{"formula": "HfO2", "sg": "Pca21", "case": "Ti on Hf's site, charge -1, spin 1/2, about C1 symmetry, nucleus: O with 1 Ti at 2.12 Å and 3 Hf at 2.12 to 2.22 Å, 2.12 Å from the atom with the most spin", "xc": "PBEsol on HSE06 geometries", "remark": "the electron may be partly the host's own", "isotropic ¹⁷O hyperfine constant A_iso [MHz]": 2.95, "anisotropic ¹⁷O hyperfine coupling constant b (A∥ = a + 2b) [MHz]": -1.45, "quadrupolar coupling constant χ of oxygen-17 [MHz]": -1.14, "Voronoi atomic spin population ρ [electrons]": 0.012}